Simulation summary

With GGA-PBEsol, we obtain for ordered Cd0.2Zn0.8Te (I-4, No. 82) a hole effective mass (harmonic mean over directions) of 0.175 m_e, a Voigt–Reuss–Hill shear modulus of 21.66 GPa, a Young's modulus (Voigt–Reuss–Hill average) of 56.53 GPa, an elastic constant C11 of 72.16 GPa and an elastic constant C12 of 33.47 GPa.
Calculations on ordered Sr0.75Ca0.25ZnO2 (Pm, No. 6) with r²SCAN yield a theoretical density of 5.353 g/cm³, an average distance from each atom to its closest neighbor of 2.104 Å, a unit-cell parameter a of 5.796 Å, a cell length b of 3.305 Å, a c lattice constant of 11.21 Å and a cell angle beta (conventional cell) of 90.91 °.
With HISS, we obtain for Cs1 Gd1 Te4 (P4/nbm, No. 125) a calculated largest Eg near the Fermi energy of 0.764 eV, a calculated electronic gap between occupied and empty levels of 0.764 eV and a largest local magnetic moment (spin contribution) of 7.096 μB.
Calculations on Ag1 Cu1 Sb1 (P4/nmm, No. 129) with vdW-DF3-opt2 yield a volume per atom of 18.8 A^3/atom.
Calculations on a thin (100)-oriented layer of Rh7 V3 (parent-cubic {110} orientation, with a thickness of about 13 Å) with r²SCAN yield an average DOS within approximately ±0.2 eV of the Fermi level of 0.846 states/eV per atom.
With BEEF-vdW, we obtain for Lu4PdPt3Si4 (C2) (remark: doubtful: it includes the strain energy of another functional's geometry) an energy relative to the composition-weighted average of LuPtSi and LuPdSi in their I41md forms of -0.211 meV/atom.
With r²SCAN, we obtain for Co2 Ge1 (001) (P4/nmm, No. 129) (11.7 Å thin film) a work function of 4.53 eV.
Calculations on Zr-site In in Na2 O6 Te1 Zr1 (R-3, No. 148) (1 out of 4) with MGGAC yield a calculated largest Eg near the Fermi energy of 3.640 eV and a calculated electronic gap between occupied and empty levels of 0.000 eV.